Computed values

PBE0 predicts that ordered Mg0.75Zn0.25O in P3m1, #156 ((0001) in-plane biaxial strain of +1.5%) has a calculated lowest direct bandgap of 4.520 eV.